Computed values

## initially bare Al(110), then modified (added F: 26.7 per nm²), recoil ejection of F from the surface, kick along the outward normal to the F atom, which has 2 F-Al bonds to the surface and is outermost, 0.90 nm² cell at 0 K, one trajectory after a recoil of 9.202 eV
r2SCAN molecular dynamics results
greatest force pulling the F back: 4.35 eV/Å
rise of the F at the greatest force: 0.71 Å
angle of its flight from the normal (as the F comes clear): 1 degrees
kinetic energy of its lateral motion (as the F comes clear): 0.00 eV
kinetic energy of the slab (as the F comes clear): 0.35 eV
largest displacement in the slab (as the F comes clear): 0.35 Å